{"formula": "RuCl3 on Ru/Si-terminated RuSi(110) (CsCl type) with 14.4 Si/nm² precoverage", "case": "0.97 nm² surface supercell", "xc": "rev-vdW-DF2", "remark": "the surface itself rearranges; the layer rearranges into a higher form than its reference, and a lower one may exist; an adsorbed state may be short-lived", "nearest-neighbour Ru_ads–Si_surf distance [Å]": 2.29, "nearest-neighbour Cl_ads–Si_surf distance [Å]": 2.23, "maximum Ru–Cl bond distance in the adsorbate [Å]": 2.62}